According to transition-state theory on rev-vdW-DF2//r2SCAN+rVV10, acetic acid adsorbed on amorphous Ta₂O₅ surface bearing 4.7 OH groups per nm² (surface cell area 1.27 nm²) (remark: not checked against measurements; one patch of a glass that a learned potential made; the slab has a lower form) has an Arrhenius E_a for molecular desorption at 250 °C of 1.37 eV, a log10 k_des (k_des in s⁻¹) for desorption of the intact molecule at 150 °C of 1.8, a log10 k_des (k_des in s⁻¹) for desorption of the intact molecule at 250 °C of 5.0, a log10 k_des (k_des in s⁻¹) for desorption of the intact molecule at 350 °C of 7.1 and a log10 k_des (k_des in s⁻¹) for desorption of the intact molecule at 450 °C of 8.6.